DFT results

Task: estimate the HSE06 result for a sheet of SnSSe (space group Cm) (1 layer) (remark: doubtful).
Answer: CBM depth below vacuum 5.0 eV